r2SCAN+rVV10 gives tetragonal ordered GaSb0.5P0.5 in No. 122 a formation energy of -0.3 eV/atom.
HSE06+D3 gives orthorhombic Sn(SCN)F in No. 62 a formation energy of -0.6 eV/atom.
r2SCAN gives tetragonal Mg2PdAg in No. 123 a formation energy of -0.5 eV/atom.
r2SCAN gives LuZr2N3 in P-3m1 a formation energy of -2.0 eV/atom.
r2SCAN gives monoclinic CuScW2O8 in No. 13 a formation energy of -2.4 eV/atom.
r2SCAN gives orthorhombic Mg3Ga2O6 in No. 26 a formation energy of -2.5 eV/atom.
r2SCAN predicts that trigonal Au2InGaO4 in No. 164 has a formation energy of -1.2 eV/atom.
r2SCAN gives monoclinic Mg2AuZn in No. 11 a formation energy of -0.4 eV/atom.
r2SCAN predicts that cubic ordered Hf0.75Zr0.25C in No. 221 has a formation energy of -1.1 eV/atom.
r2SCAN+rVV10 gives monoclinic CdBiSb in No. 12 a formation energy of 0.1 eV/atom.
r2SCAN+rVV10 predicts that orthorhombic YBO3 in No. 63 has a formation energy of -3.4 eV/atom.
r2SCAN+rVV10 predicts that LaAuTl2 in I4/mmm has a formation energy of -0.5 eV/atom.
PBE0 gives triclinic Sm2As4O9 in No. 2 a formation energy of -2.1 eV/atom.
r2SCAN+rVV10 predicts that K2ZrO3 in Pnma has a formation energy of -2.7 eV/atom.
r2SCAN predicts that tetragonal PdAg in No. 129 has a formation energy of -0.1 eV/atom.
vdW-DF-cx gives orthorhombic GeAs2 in No. 55 a formation energy of 0.0 eV/atom.